DFT results

With r²SCAN+rVV10, we obtain for niobium-site cadmium (CdNb) (8-fold site) in Nb5Si3 in P6_3/mcm (1 out of 20) a substitution energy of 2.79 eV.

With LDA, we obtain for gallium-site aluminum (AlGa) (next to 4 As) in In2GaAs2Sb in Pmm2 (1 out of 4) a substitution energy of -0.36 eV.